First-principles data

With DFT (PBEsol), we obtain for W adatom at a close-packed Nb(110) step (remark: the adatom is metastable, as it's lower once it enters or rearranges the surface) a shortest distance to an Nb atom at the bottom of the step of 2.42 angstrom, a q_B at the foot of the step of -0.65 e and a size of the Hirshfeld local spin moment at the step foot of 0.00 μ_B.